Calculated properties

At the PBEsol + Boltzmann transport with a constant relaxation time level, monoclinic Cd2Ba3As4 (C2/m) (r2SCAN structure, axes b < c < a) (remark: the same calculation in r2SCAN missed its lab check on Hall coefficients for a constant mean free path; without dispersion, so weakly bound layers or chains may lie too far apart; its Fermi surface is small, so slight doping could change this greatly; it has a gap, or nearly one, in some functional, so may be no metal; a component's sign depends on the scattering that is assumed; so anisotropic that a polycrystal's value can lie far from the mean) shows an ordinary weak-field Hall coefficient at 295 K (negative if electron-like) (averaged over directions) of 80.9 ×10⁻¹⁰ m³/C.